Simulation summary

formula  space group  system  method  result
BaYPt2P2(11-20) surface  No. 164  t_film = 6.2 Å  r²SCAN  theoretical band gap 0.00 eV
YCo2Si2(100) surface  No. 139  t_film = 9.6 Å  r²SCAN  mean distance to the nearest neighbour 2.364 Å; distance between the film's outermost nuclei 7.978 Å; shortest distance between two atoms 2.174 Å